r2SCAN run on orthorhombic Hg3MgSeTe3 in Amm2 finished: volume per atom = 34 Å³/atom
r2SCAN run on tetragonal ScFr3F6 in I4/m finished: static εr = 9